Computed values

With PBEsol, we obtain for a substitutional Cl impurity at the Br site (Cl(Br)) in a sheet of Sr2SeBr2 (substitution level 1/14) a ΔE_sub of -0.38 eV.